{"compound": "SiSb4Se7", "space_group": "P-3m1", "system": "fixed SiBi4Se7 cell", "method": "rVV10", "elastic modulus C44 [GPa]": 17.07, "Voigt-Reuss-Hill Poisson ratio ν_VRH": 0.213}
{"compound": "Cu2InGaSe4", "space_group": "I-4", "method": "PET-OMAD-S (machine-learned potential)", "elastic modulus C44 [GPa]": 2.47, "Voigt-Reuss-Hill Poisson ratio ν_VRH": 0.342, "polycrystalline P-wave velocity [km s⁻¹]": 2.558, "S-wave velocity of the polycrystalline material [km s⁻¹]": 1.253, "θD from elastic constants [K]": 145.2}
{"compound": "Sr2CoPd3Al4", "space_group": "P-4m2", "method": "PET-OMat-S (machine-learned potential)", "elastic modulus C44 [GPa]": 33.18, "Voigt-Reuss-Hill Poisson ratio ν_VRH": 0.347, "polycrystalline P-wave velocity [km s⁻¹]": 4.404, "S-wave velocity of the polycrystalline material [km s⁻¹]": 2.132, "θD from elastic constants [K]": 263.6}
{"compound": "V2Pd3", "space_group": "I4/mmm", "method": "PET-MAD-S 1.6 (machine-learned potential)", "elastic modulus C44 [GPa]": 91.77, "Voigt-Reuss-Hill Poisson ratio ν_VRH": 0.309, "polycrystalline P-wave velocity [km s⁻¹]": 5.430, "S-wave velocity of the polycrystalline material [km s⁻¹]": 2.857, "θD from elastic constants [K]": 393.2}
{"compound": "vanadium hemicarbide", "space_group": "P-3m1", "method": "GFN1-xTB (tight binding)", "elastic modulus C44 [GPa]": 46.89, "Voigt-Reuss-Hill Poisson ratio ν_VRH": 0.280, "polycrystalline P-wave velocity [km s⁻¹]": 5.938, "S-wave velocity of the polycrystalline material [km s⁻¹]": 3.282, "θD from elastic constants [K]": 491.3, "expt.": "VC0.5 (alloy, orthorhombic, Pbcn): Debye temperature = 490 K (calorimetric)"}
{"compound": "Hf3S5Te", "space_group": "P31m", "method": "PET-MAD-S 1.6+D3(BJ) (machine-learned potential)", "elastic modulus C44 [GPa]": 8.71, "Voigt-Reuss-Hill Poisson ratio ν_VRH": 0.218}
{"compound": "ScTaPt4Ga2", "space_group": "P-6m2", "method": "MACE-MPA-0 (machine-learned potential)", "elastic modulus C44 [GPa]": 35.69, "Voigt-Reuss-Hill Poisson ratio ν_VRH": 0.377, "polycrystalline P-wave velocity [km s⁻¹]": 4.173, "S-wave velocity of the polycrystalline material [km s⁻¹]": 1.857, "θD from elastic constants [K]": 242.6}
{"compound": "Fe3CoNi4", "space_group": "P4/mmm", "method": "SevenNet-l3i5 (machine-learned potential)", "elastic modulus C44 [GPa]": 133.3, "Voigt-Reuss-Hill Poisson ratio ν_VRH": 0.325, "polycrystalline P-wave velocity [km s⁻¹]": 6.152, "S-wave velocity of the polycrystalline material [km s⁻¹]": 3.132, "θD from elastic constants [K]": 466.2}
{"compound": "NbCoSn", "space_group": "P-62m", "method": "PET-OMat-S (machine-learned potential)", "elastic modulus C44 [GPa]": 81.17, "Voigt-Reuss-Hill Poisson ratio ν_VRH": 0.382, "polycrystalline P-wave velocity [km s⁻¹]": 4.878, "S-wave velocity of the polycrystalline material [km s⁻¹]": 2.134, "θD from elastic constants [K]": 281.4}
{"compound": "TiFeNiZn", "space_group": "F-43m", "method": "GGA-PBEsol", "elastic modulus C44 [GPa]": 110.6, "Voigt-Reuss-Hill Poisson ratio ν_VRH": 0.307, "polycrystalline P-wave velocity [km s⁻¹]": 6.221, "S-wave velocity of the polycrystalline material [km s⁻¹]": 3.282, "θD from elastic constants [K]": 478.6}
{"compound": "NiAuSn4", "space_group": "P4/mmm", "method": "PET-OMat-S (machine-learned potential)", "elastic modulus C44 [GPa]": 8.16, "Voigt-Reuss-Hill Poisson ratio ν_VRH": 0.412, "polycrystalline P-wave velocity [km s⁻¹]": 3.138, "S-wave velocity of the polycrystalline material [km s⁻¹]": 1.212, "θD from elastic constants [K]": 142.8}
{"compound": "CdHg2Zn2S5", "space_group": "R3m", "method": "Stillinger-Weber (force field)", "elastic modulus C44 [GPa]": 26.41, "Voigt-Reuss-Hill Poisson ratio ν_VRH": 0.329, "polycrystalline P-wave velocity [km s⁻¹]": 4.582, "S-wave velocity of the polycrystalline material [km s⁻¹]": 2.314, "θD from elastic constants [K]": 272.4}
{"compound": "Mn2B3", "space_group": "P63/mmc", "method": "PET-OMat-S (machine-learned potential)", "elastic modulus C44 [GPa]": 260.8, "Voigt-Reuss-Hill Poisson ratio ν_VRH": 0.200, "polycrystalline P-wave velocity [km s⁻¹]": 9.899, "S-wave velocity of the polycrystalline material [km s⁻¹]": 6.065, "θD from elastic constants [K]": 996.4}
{"compound": "Zr3In", "space_group": "P63/mmc", "method": "MACE-MPA-0 (machine-learned potential)", "elastic modulus C44 [GPa]": 44.67, "Voigt-Reuss-Hill Poisson ratio ν_VRH": 0.336, "polycrystalline P-wave velocity [km s⁻¹]": 4.511, "S-wave velocity of the polycrystalline material [km s⁻¹]": 2.240, "θD from elastic constants [K]": 265.1}
{"compound": "Ni6FeIr", "space_group": "P-3m1", "method": "MACE-MPA-0 (machine-learned potential)", "elastic modulus C44 [GPa]": 81.64, "Voigt-Reuss-Hill Poisson ratio ν_VRH": 0.311, "polycrystalline P-wave velocity [km s⁻¹]": 5.819, "S-wave velocity of the polycrystalline material [km s⁻¹]": 3.046, "θD from elastic constants [K]": 448.4}
{"compound": "Ti2ZnRh5", "space_group": "I4/mmm", "method": "PET-OMAD-S (machine-learned potential)", "elastic modulus C44 [GPa]": 140.6, "Voigt-Reuss-Hill Poisson ratio ν_VRH": 0.285, "polycrystalline P-wave velocity [km s⁻¹]": 5.901, "S-wave velocity of the polycrystalline material [km s⁻¹]": 3.234, "θD from elastic constants [K]": 449.1}
{"compound": "Cd5ZnSSe5", "space_group": "P3m1", "method": "SevenNet-0 (machine-learned potential)", "elastic modulus C44 [GPa]": 11.71, "Voigt-Reuss-Hill Poisson ratio ν_VRH": 0.371, "polycrystalline P-wave velocity [km s⁻¹]": 3.497, "S-wave velocity of the polycrystalline material [km s⁻¹]": 1.585, "θD from elastic constants [K]": 174.6}
{"compound": "In5Ga2N7", "space_group": "R3m", "method": "GFN1-xTB (tight binding)", "elastic modulus C44 [GPa]": 31.48, "Voigt-Reuss-Hill Poisson ratio ν_VRH": 0.318, "Vickers hardness (empirical model) [GPa]": 5.142, "polycrystalline P-wave velocity [km s⁻¹]": 4.592, "S-wave velocity of the polycrystalline material [km s⁻¹]": 2.374, "θD from elastic constants [K]": 314.4}
{"compound": "Ti2Co3Cu2", "space_group": "R3m", "method": "EAM (force field)", "elastic modulus C44 [GPa]": 42.12, "Voigt-Reuss-Hill Poisson ratio ν_VRH": 0.350, "polycrystalline P-wave velocity [km s⁻¹]": 4.983, "S-wave velocity of the polycrystalline material [km s⁻¹]": 2.393, "θD from elastic constants [K]": 337.8}
{"compound": "GaBN2", "space_group": "R3m", "method": "PET-OMat-S (machine-learned potential)", "elastic modulus C44 [GPa]": 121.6, "Voigt-Reuss-Hill Poisson ratio ν_VRH": 0.282, "Vickers hardness (empirical model) [GPa]": 17.55, "polycrystalline P-wave velocity [km s⁻¹]": 8.641, "S-wave velocity of the polycrystalline material [km s⁻¹]": 4.758, "θD from elastic constants [K]": 765.4}
{"compound": "LiTiIrSn", "space_group": "F-43m", "method": "LDA", "elastic modulus C44 [GPa]": 105.5, "Voigt-Reuss-Hill Poisson ratio ν_VRH": 0.303, "polycrystalline P-wave velocity [km s⁻¹]": 5.128, "S-wave velocity of the polycrystalline material [km s⁻¹]": 2.725, "θD from elastic constants [K]": 369.3}
{"compound": "LiYbCd", "space_group": "P-6m2", "method": "MACE-MPA-0 (machine-learned potential)", "elastic modulus C44 [GPa]": 13.75, "Voigt-Reuss-Hill Poisson ratio ν_VRH": 0.265, "polycrystalline P-wave velocity [km s⁻¹]": 2.519, "S-wave velocity of the polycrystalline material [km s⁻¹]": 1.424, "θD from elastic constants [K]": 160.1}
{"compound": "Ru2Co4Ag", "space_group": "R3m", "method": "MACE-MPA-0 (machine-learned potential)", "elastic modulus C44 [GPa]": 64.98, "Voigt-Reuss-Hill Poisson ratio ν_VRH": 0.301, "polycrystalline P-wave velocity [km s⁻¹]": 5.566, "S-wave velocity of the polycrystalline material [km s⁻¹]": 2.971, "θD from elastic constants [K]": 421.0}
{"compound": "Sc8Sn4TeSe3", "space_group": "R-3m", "method": "PET-OMat-S (machine-learned potential)", "elastic modulus C44 [GPa]": 50.35, "Voigt-Reuss-Hill Poisson ratio ν_VRH": 0.321, "polycrystalline P-wave velocity [km s⁻¹]": 4.292, "S-wave velocity of the polycrystalline material [km s⁻¹]": 2.205, "θD from elastic constants [K]": 255.6}